DFT results

transition-state theory on rev-vdW-DF2 on r2SCAN+rVV10 geometries run on low-density SiO2 glass, one NH3 molecule (remark: not checked against measurements; the glass is a bond-switching model; may hold only below about 10^2 Pa; uncertain by an order of magnitude or more; a real film may be far more permeable; in some cells the top is approximate, as no saddle converged, or what the saddle joins is unconfirmed, or a lower path may be missing, or one of the path's saddles is unconfirmed, so the barrier may be too low) finished: base-10 logarithm of the dilute-gas permeability P in mol/(m s Pa) at 25 °C, median across 5 cells = -14.4
transition-state theory on r2SCAN+rVV10 run on carbon-doped oxide (SiCOH) with two CH3 for every three Si (amorphous Si27C18O45H54 model), one CO molecule, at one supercell's bottleneck, with a closest C–H contact of 2.48 Å and its centre 1.91 Å from the nearest atom of the empty host (remark: not checked against measurements; the glass is a bond-switching model; the top is approximate, as no saddle converged; uncertain by an order of magnitude or more; a real film may be far more permeable) finished: decadic logarithm of the gas permeability coefficient in mol·m⁻¹·s⁻¹·Pa⁻¹ for that cell at infinite dilution and 25 °C = -14.0, decadic logarithm of the gas permeability coefficient in mol·m⁻¹·s⁻¹·Pa⁻¹ for that cell at infinite dilution and 200 °C = -14.0, decadic logarithm of the gas permeability coefficient in mol·m⁻¹·s⁻¹·Pa⁻¹ for that cell at infinite dilution and 400 °C = -13.9